Computed values

Within r²SCAN, a Sc vacancy defect in cubic O<sub>3</sub>Sc<sub>2</sub> (space group No. 206) (on the Sc site with 6 O neighbours at a mean 2.12 Å, net spin 1 μB at charge 0 and 0 μB at charge -1) (remark: one charge is never the lowest (negative U); from an extrapolated curve; such barriers missed their lab check, and real ones can be far lower) is found to have a classical barrier for hole capture at charge state -1 (configuration-coordinate diagram) of 0.01 eV.